Computed values

When gaseous SiCl3(NEtMe) (name: trichloro(ethylmethylamino)silane) is calculated with ωB97M-V without VV10//ωB97X-D3(BJ), the μ<sub>tot</sub> is 2.64 D.
We ran ωB97M-V without VV10//ωB97X-D3(BJ) on gaseous RuI(CO)2 (name: dicarbonyliodoruthenium) and found that its μ<sub>tot</sub> is 2.57 D.